With r²SCAN, we obtain for 10H-ZnS in P63mc (-1.6% biaxial strain in the (0001) plane) a strain normal to the (0001) plane of 1.010 %. Calculations on orthorhombic ruthenium diboride ((001) in-plane biaxial strain of +2.4%, no out-of-plane cell relaxation) with DFT-LDA yield a density of states within about 0.2 eV of the Fermi level of 0.219 states/eV per atom.